DFT results

crystal	space group	functional	bulk resistivity times mean free path along the axis where the product is largest [×10⁻¹⁶ Ω m²]
Ga₅Pd₄La₂	Fmmm, No. 69	DFT (r2SCAN)	37.4
V₂RhSe₄	C2/m, No. 12	DFT (r2SCAN)	53.4